Computed values

We ran rev-vdW-DF2//r2SCAN+rVV10 on the reaction Hf(CH3)4* → Hf vacancy + Hf(CH3)4(g) at a top Hf atom (originally bonded to 6 F) on HfF4(-111) (1.78 nm² cell) (remark: not checked against measurements) and found that its E_des of the etch product is 1.15 eV.
When the reaction Al(CF3COO)2* + F* → Al vacancy + AlF(CF3COO)2(g) at a top Al atom (originally bonded to 5 F) on fivefold-coordinated site on the α-AlF3 (01-12) surface (surface unit cell of 1.92 nm²) is calculated with rev-vdW-DF2//r2SCAN+rVV10 (remark: not checked against measurements; a state may be metastable), the E_des of the etch product is 5.33 eV.